First-principles data

Compound	Space group	System	Functional	Remark	Result
ordered Cd0.8Zn0.2S	R3m	Cd vacancy, Wyckoff position 3a at (0, 0, 0.2), chemical potentials most favourable to the defect	r²SCAN with HSE06 band edges	further charges may be stable	formation energy with Fermi level at valence band top (charge -2) 4.32 eV
Ca2 Co1 Rh1 Sn4	Amm2	(100) slab, top layer Sn, then CaCo and, on the other side, top layer Sn, then CaRh	DFT-r2SCAN	-	mean surface energy 0.86 J/m²; mean tensile surface stress averaged over directions 0.8 N/m
Cu2GaCrO4	P-3m1	(10-10) surface, ending in CuO2 over GaCr	r²SCAN+U	-	computed gap at face 1.39 eV
C7H6Cl2N4	P21/c	Cl vacancy, defect on 4e at 0.21, 0.54, 0.84, at the chemical potentials of the phases the host would decompose to	r²SCAN+rVV10 with HSE06 band edges	-	formation energy with Fermi level at valence band top (charge +1) 0.70 eV; formation energy with Fermi level at valence band top (charge 0) 1.55 eV; formation energy with Fermi level at valence band top (charge -1) 5.17 eV
K2 O3 Te1	P-3	substitutional vanadium on the Te site	DFT-HSE06	-	transition level above valence band (+1/-1) 3.01 eV; transition level below conduction band (+1/-1) 1.74 eV
In4SbAs3	P-43m	As and Sb on each other's sites, charge: 0	r²SCAN+rVV10	-	energy to exchange two nearby atoms -0.14 eV
TlPH2Se2	C2/m	-	r²SCAN+rVV10	-	exfoliation energy 18.2 meV/Å²; exfoliation energy 71 meV/atom; exfoliation energy without relaxing the layer 22.6 meV/Å²; layer ionisation energy 5.59 eV
B1 CaS	-	substitutional P on the S site	r²SCAN with HSE06 band edges	-	transition level above valence band (+3/+1) 0.28 eV; transition level below conduction band (+3/+1) 3.14 eV; transition level above valence band (+1/0) 0.56 eV; transition level below conduction band (+1/0) 2.85 eV; transition level above valence band (0/-1) 1.42 eV; transition level below conduction band (0/-1) 1.99 eV
Ge1 Hf1 V1	I4/mmm	(101) slab, top layer Hf, then V	DFT-r2SCAN	-	work function 3.83 eV
Ga1 In1 O4 Zn1	P2/m	H at an interstitial site complexed with a Zn-on-Ga antisite, ordered alloy structure	DFT-HSE06	-	transition level above valence band (+1/0) 0.12 eV; transition level below conduction band (+1/0) 2.86 eV
Ga3 Os1	P42/mnm	H at an interstitial site, Δμ at the growth limit of lowest defect ΔHf	r²SCAN with HSE06 band edges	-	formation energy with Fermi level at valence band top (charge +1) 0.49 eV; formation energy with Fermi level at valence band top (charge -1) 2.22 eV
CoS2O6F2	P-3	-	r²SCAN+U+rVV10	-	layer net moment 3 μB per formula unit; layer thickness between outermost nuclei 6.21 Å; layer strain when freed -0.4 %; layer spacing in the crystal 6.66 Å; shortest contact between layers 2.90 Å